1. LaYOs4 in F-43m, Zr substituting for Y, 1 in 4: AM05 density of states within about 0.4 eV of the Fermi level 1.082 states/eV per atom
2. tetragonal RuSb2Y in P4/nmm, #129, (101) surface, 11.8 Å film: r2SCAN meta-GGA density of states within about 0.2 eV of the Fermi level 0.360 states/eV per atom
3. rhombohedral Cs2Cu3F12Sn in R-3m, #166, neutral vacancy on the Cu sublattice, 36-atom cell: rMS-RPBEl (remark: not the ground state; doubtful: the moment doesn't fit the electron count, so bands are partly filled on this k-mesh) net spin moment of the cell 4.248 μB, largest spin moment on one atom 0.929 μB
4. orthorhombic PtSe5Ta in Cmcm, #63, two-dimensional crystal, 2 layers: r2SCAN+D3(BJ) work function 5.58 eV
5. monoclinic Ag2AuCuPd5Sn3 in Cm, #8: PET-MAD-S 1.6 (machine-learned potential) energy of formation -0.27 eV per atom
6. tetragonal Mg6O8VZn in P4/mmm, #123, neutral vacancy on the O sublattice (next to 5 Mg and 1 Zn), 32-atom cell: HSE06 hybrid DFT mean outward shift of the defect site's first shell of neighbours -0.023 Å, largest shift of a host atom 0.434 Å
7. tetragonal CeP2Ru2 in I4/mmm, #139, (100) surface, 4.0 Å film: BLYP work function 3.77 eV
8. MnRhCl6 in C2, sheet, 1 layer: PBEsol+SOC net moment 0.50 μB per atom
9. trigonal Al2C2NbTi3 in P3m1, #156, neutral Nb-on-Ti antisite defect (site 3 of 3), 32-atom cell, from the pure elements: r2SCAN meta-GGA defect formation energy 0.13 eV
10. tetragonal Ag3Sn in I4/mmm, #139, Zn substituting for Ag (site 1 of 2), 1 in 24: HSE06 hybrid DFT density of states within about 0.4 eV of the Fermi level 0.256 states/eV per atom
11. cubic NZn3Zr3 in Fd-3m, #227, Au substituting for Zn (12-fold site), 1 in 12: r2SCAN+D3(BJ)-ATM substitution energy -0.47 eV
12. cubic CoGaMo4Se8 in F-43m, #216: r2SCAN meta-GGA volume 20.3 Å³ per atom
13. Ga6P5Sb in Cm, (010) surface, 5.9 Å film: MACE-MPA-0+D3(BJ) (machine-learned potential) surface energy 0.99 J/m²
14. orthorhombic Al5Co6Ti in Cmmm, #65, (010) surface, 12.0 Å film: HSE12 work function 4.82 eV
15. rhombohedral IrMg3O6 in R-3, #148, Os substituting for Ir (site 2 of 2), 1 in 4: HSE06 hybrid DFT (remark: not the ground state; doubtful) calculated widest gap near the Fermi level 1.202 eV, calculated gap between filled and empty levels 0.358 eV, net spin moment of the cell 5 μB, largest spin moment on one atom 1.738 μB
16. orthorhombic CrRh5 in Cmmm, #65, (010) surface, 5.6 Å film: r2SCAN+rVV10 density of states within about 0.2 eV of the Fermi level 1.232 states/eV per atom, spin polarisation near the Fermi level 24.72 %, largest spin moment on one atom 2.434 μB
17. tetragonal Cu2InPd2Sn in I4mm, #107, (100) surface, 3.8 Å film: r2SCAN meta-GGA mean distance to the nearest neighbour 2.584 Å, distance between the film's outermost nuclei 2.024 Å, shortest distance between two atoms 2.493 Å
18. monoclinic ordered Mg0.25Zn0.75HfN2 in C2, #5: r2SCAN meta-GGA median energy of the optical transitions 6.573 eV, energy of mixing from ZnHfN2 and MgHfN2 in the I-42d structure 0.559 meV/atom
19. LaSmN2 in P4/mmm: DFT-LDA density of states within about 0.4 eV of the Fermi level 2.277 states/eV per atom, spin polarisation near the Fermi level 91.67 %, largest spin moment on one atom 5.217 μB
20. Na3GaI4 in I4/mmm, (100) surface, 16.0 Å film: HSE12 calculated smallest direct gap 3.283 eV
21. orthorhombic scandium oxybromide in Pmmn, #59: DFT-LDA hole mass (harmonic mean over directions) 1.557 m_e
22. monoclinic AuCa2Ge2 in C2/m, #12, (010) surface, 4.4 Å film: r2SCAN meta-GGA work function 2.99 eV
23. MgCdIn4O8 in R3m, neutral In interstitial, 28-atom cell, from the pure elements: r2SCAN+D3(BJ)-ATM defect formation energy 4.35 eV
24. CaScCu2Ga2 in P-3m1, neutral Ca vacancy, 36-atom cell: r2SCAN meta-GGA density of states within about 0.4 eV of the Fermi level 0.511 states/eV per atom